First-principles data

- Hf₂N₂Te (P3̄m1, trigonal), temperature: 300: Boltzmann equation in PET-MAD, on a structure that the potential relaxed and DFT didn't average lattice thermal conductivity at room temperature from the Boltzmann transport equation with a machine-learned potential 7.49 W/(m K), lattice contribution to the thermal conductivity at room temperature, maximum over all directions (Boltzmann transport, machine-learnt potential) 9.22 W/(m K), lowest directional lattice thermal conductivity at room temperature from the Boltzmann transport equation with a machine-learning interatomic potential 4.01 W/(m K), κL,max/κL,min at room temperature (MLIP, BTE) 2.30, average lattice thermal conductivity without isotope scattering at room temperature from the Boltzmann transport equation with a machine-learned interatomic potential 7.66 W/(m K), average fractional linewidth Γ/ω at room temperature from the phonon BTE with an ML potential 1.1 %
- PON (phosphoryl nitride) (P4₁, tetragonal), temperature: 300: Boltzmann equation in PET-MAD, on a structure that the potential relaxed and DFT didn't average lattice thermal conductivity at room temperature from the Boltzmann transport equation with a machine-learned potential 13.92 W/(m K), lattice contribution to the thermal conductivity at room temperature, maximum over all directions (Boltzmann transport, machine-learnt potential) 15.23 W/(m K), lowest directional lattice thermal conductivity at room temperature from the Boltzmann transport equation with a machine-learning interatomic potential 13.26 W/(m K), κL,max/κL,min at room temperature (MLIP, BTE) 1.15, average lattice thermal conductivity without isotope scattering at room temperature from the Boltzmann transport equation with a machine-learned interatomic potential 13.93 W/(m K), average fractional linewidth Γ/ω at room temperature from the phonon BTE with an ML potential 1.5 %
- Cs₂RbSbO₃ (P2₁, monoclinic), temperature: 300: Boltzmann equation in PET-MAD, on a structure that the potential relaxed and DFT didn't average lattice thermal conductivity at room temperature from the Boltzmann transport equation with a machine-learned potential 0.50 W/(m K), lattice contribution to the thermal conductivity at room temperature, maximum over all directions (Boltzmann transport, machine-learnt potential) 0.54 W/(m K), lowest directional lattice thermal conductivity at room temperature from the Boltzmann transport equation with a machine-learning interatomic potential 0.48 W/(m K), κL,max/κL,min at room temperature (MLIP, BTE) 1.12, average lattice thermal conductivity without isotope scattering at room temperature from the Boltzmann transport equation with a machine-learned interatomic potential 0.50 W/(m K), average fractional linewidth Γ/ω at room temperature from the phonon BTE with an ML potential 7.0 %
- Na2Ca5I12 (C2/m), temperature: 300: Boltzmann equation in PET-MAD, on a structure that the potential relaxed and DFT didn't average lattice thermal conductivity at room temperature from the Boltzmann transport equation with a machine-learned potential 0.36 W/(m K), lattice contribution to the thermal conductivity at room temperature, maximum over all directions (Boltzmann transport, machine-learnt potential) 0.52 W/(m K), lowest directional lattice thermal conductivity at room temperature from the Boltzmann transport equation with a machine-learning interatomic potential 0.16 W/(m K), κL,max/κL,min at room temperature (MLIP, BTE) 3.26, average lattice thermal conductivity without isotope scattering at room temperature from the Boltzmann transport equation with a machine-learned interatomic potential 0.36 W/(m K), average fractional linewidth Γ/ω at room temperature from the phonon BTE with an ML potential 6.3 %